DFT results

## Li9Al13Cr6O30 (No. 10)
r2SCAN+U results
largest atomic moment: 2.82 μB
lead of parallel spins over the best other order: -381 meV per magnetic atom

## AgAlGe2As4 (No. 82)
r2SCAN results
density: 5.12 g/cm³
cohesive energy: 3.34 eV/atom

## Mo3O5 (No. 14)
r2SCAN+U results
largest atomic moment: 1.65 μB
magnetisation: 0.00 T
size of the spin polarisation at Fermi level: 0.00 %
lead of parallel spins over the best other order: -214 meV per magnetic atom

## Sr4Mo4O11 (Pba2)
r2SCAN results
remark: the magnetic order is undecided
largest atomic moment: 0.65 μB
magnetisation: 0.04 T

## Ni2C (No. 166)
r2SCAN results
formation energy: 0.06 eV per atom

## Ag2HfSiO5 (Pnma)
r2SCAN results
volume: 12.6 Å³ per atom

## Li2GaGe (10-11) (No. 164)
PBEsol results
work function: 3.06 eV

## Ca3TiO5 (No. 71), no spin
r2SCAN results
volume: 12.9 Å³ per atom

## FeSc2TiO5N (P-6m2)
r2SCAN+U results
density: 4.21 g/cm³

## Mo2SbO6 (No. 136)
r2SCAN+U results
bulk modulus: 226 GPa

## Zr2GeO2 (I4/mmm)
r2SCAN results
volume: 14.7 Å³ per atom

## LaCo4Ru (Cmmm), (100) surface
PBEsol results
work function: 3.86 eV